First-principles data

Calculations on Ga2SiO (I-42d) with r2SCAN meta-GGA yield a formation enthalpy of -0.60 eV/atom.
Calculations on AlGa2B2As5 (P1) with MS1 (remark: doubtful: it includes the strain energy of another functional's geometry) yield a formation enthalpy of -0.17 eV/atom.
Calculations on Sr2AuAl (Amm2) with r2SCAN+SOC yield a formation enthalpy of -0.53 eV/atom.
With r2SCAN meta-GGA, we obtain for GaIn5As3Sb3 (Pmm2) a formation enthalpy of -0.29 eV/atom.
With SCAN, we obtain for Cu2NiTi (P4/nmm) (remark: doubtful: it includes the strain energy of another functional's geometry) a formation enthalpy of -0.22 eV/atom.
Calculations on Pb3Zn3SeTe5 (P2/m) with r2SCAN meta-GGA yield a formation enthalpy of -0.33 eV/atom.
With PET-OMat-S (machine-learned potential), we obtain for Au5Rh (C2/m) a formation enthalpy of 0.06 eV/atom.
With GAM, we obtain for SrNi3B (Imma) a formation enthalpy of 0.05 eV/atom.
With DFT-LDA, we obtain for MoZrSi (P-62m) (remark: doubtful: it includes the strain energy of another functional's geometry) a formation enthalpy of -0.66 eV/atom.
With r2SCAN+rVV10, we obtain for Mn4NbTi3 (C2/m) a formation enthalpy of -0.10 eV/atom.
With optPBE-vdW, we obtain for Co9Cr2Ti (P4/mmm) (remark: doubtful: it includes the strain energy of another functional's geometry) a formation enthalpy of -0.08 eV/atom.
With r2SCAN meta-GGA, we obtain for Pb4Po3Te (Pm-3m) a formation enthalpy of -0.40 eV/atom.
Calculations on GaFe2 (P-3m1) with PET-OMat-S (machine-learned potential) yield a formation enthalpy of -0.11 eV/atom.
With r2SCAN meta-GGA, we obtain for Al2Ga3InN6 (C222) a formation enthalpy of -0.84 eV/atom.
Calculations on CrRu3 (Imm2) with RPA@r2SCAN yield a formation enthalpy of 0.00 eV/atom.
With MS-B86bl, we obtain for Al4Ni2CoTa (P4/mmm) a formation enthalpy of -0.43 eV/atom.